DFT results

Br-covered Si(111) at 3.9 Br atoms/nm², starting from the clean (2×2) reconstruction with adatoms and rest atoms, periodic surface cell, 1.53 nm² in area; r²SCAN+rVV10; avg. Bader partial charge, added Br on 1 Si -0.68 e; average Br–Si distance for added Br with 1 bonded Si neighbours 2.239 Å
pristine GaAs(110) after adsorption of 8.9 HCl/nm², periodic surface cell, 1.35 nm² in area; r²SCAN+rVV10 (remark: a rebuilt layer, which a real surface needn't reach); avg. Bader partial charge, added H on 1 As -0.16 e; average H–As distance for added H with 1 bonded As neighbours 1.498 Å
bare ZrN(100) following iodine adsorption, 9.5 × 10¹⁴ cm⁻² I added, periodic surface cell, 0.84 nm² in area; r²SCAN+rVV10; avg. Bader partial charge, added I on 2 Zr -0.45 e; average I–Zr distance for added I with 2 bonded Zr neighbours 2.911 Å
Cl-substituted α-MoO<sub>3</sub>(010) (initially bare, 3.1 O replaced per nm², 2 Cl per replaced O), periodic surface cell, 1.29 nm² in area; r²SCAN+rVV10 (remark: a rebuilt layer, which a real surface needn't reach; the slab may be too thin); avg. Bader partial charge, added Cl on 1 Mo -0.43 e; average Cl–Mo distance for added Cl with 1 bonded Mo neighbours 2.275 Å
hydroxylated, reconstructed SrO-terminated (001) surface of tetragonal SrTiO<sub>3</sub>, with OH bridging two Sr and lattice OH, after adsorbing 6.6 HF per nm², periodic surface cell, 1.21 nm² in area; r²SCAN+rVV10 (remark: a rebuilt layer, which a real surface needn't reach); avg. Bader partial charge, added F on 2 Sr -0.83 e; average F–Sr distance for added F with 2 bonded Sr neighbours 2.495 Å
β-Si3N4(10-10) with 4.5 NH2 and 4.5 NH per nm², after replacing 0.8 NH2 per nm² by F, 1.32 nm² cell; r²SCAN+rVV10; avg. Bader partial charge, added F on 1 Si -0.89 e; average F–Si distance for added F with 1 bonded Si neighbours 1.617 Å
reconstructed fluorinated monoclinic HfO<sub>2</sub>(-111) surface bearing F, after adsorption of 0.8 HF/nm², periodic surface cell, 1.31 nm² in area; r²SCAN+rVV10 (remark: a rebuilt layer, which a real surface needn't reach); avg. Bader partial charge, added H on 1 F 0.77 e; average H–F distance for added H with 1 bonded F neighbours 0.999 Å
O adsorbed at 18.8 per nm² on Ge(100)-(2×1) with one Cl terminating each dimer atom, periodic surface cell, 1.28 nm² in area; r²SCAN+rVV10 (remark: a rebuilt layer, which a real surface needn't reach); average Bader charge of added O bonded to 2 Ge, at least one of which lies more than 0.6 Å above it -1.27 e; average d(O–Ge) (added O bound to 2 Ge, one or more of which sit over 0.6 Å above it) 1.766 Å
F-adsorbed Ag(111) (θ = 4.6 F/nm², initially adsorbate-free surface), periodic surface cell, 0.86 nm² in area; r²SCAN+rVV10; avg. Bader charge of F(ads) (fcc hollow, bound to 3 Ag) -0.70 e; average bond distance r(F–Ag) at the fcc adsorption site (added F coordinated by 3 Ag) 2.280 Å
(10-10) surface of GaN, capped with one OH per top-layer Ga and one H per top-layer N, after uptake of 1.0 HF per nm², periodic surface cell, 0.99 nm² in area; r²SCAN+rVV10 (remark: a rebuilt layer, which a real surface needn't reach); avg. Bader partial charge, added F on 1 Ga -0.77 e; average F–Ga distance for added F with 1 bonded Ga neighbours 1.783 Å
diamond(100)-(2×1), with one H on each dimer atom, after replacing 7.9 H per nm² by Cl, 1.01 nm² cell; r²SCAN+rVV10; avg. Bader partial charge, added Cl on 1 C -0.26 e; average Cl–C distance for added Cl with 1 bonded C neighbours 1.789 Å
Cl-adsorbed Ir(100) (θ = 10.2 Cl/nm², initially adsorbate-free surface), periodic surface cell, 1.18 nm² in area; r²SCAN+rVV10; avg. Bader partial charge, added Cl on 2 Ir -0.32 e; average Cl–Ir distance for added Cl with 2 bonded Ir neighbours 2.378 Å
initially bare α-Al2O3(0001), after replacing 7.3 O per nm² by S, periodic surface cell, 1.37 nm² in area; r²SCAN+rVV10 (remark: a rebuilt layer, which a real surface needn't reach); avg. Bader partial charge, added S on 3 Al -1.57 e; average S–Al distance for added S with 3 bonded Al neighbours 2.339 Å
(010)-oriented NiSi (Pnma axes, b shortest) with 0.9 oxygen atoms per square nanometer adsorbed on its previously bare surface, periodic surface cell, 1.13 nm² in area; r²SCAN+rVV10 (remark: a rebuilt layer, which a real surface needn't reach; the starting surface has a lower form); avg. Bader partial charge, added O on 2 Si -1.63 e; average O–Si distance for added O with 2 bonded Si neighbours 1.700 Å
F-adsorbed Ru(10-10) (θ = 13.1 F/nm², initially adsorbate-free surface), periodic surface cell, 0.92 nm² in area; r²SCAN+rVV10 (remark: r2SCAN+rVV10's magnetism here may be an artefact); avg. Bader partial charge, added F on 2 Ru -0.60 e; average F–Ru distance for added F with 2 bonded Ru neighbours 2.076 Å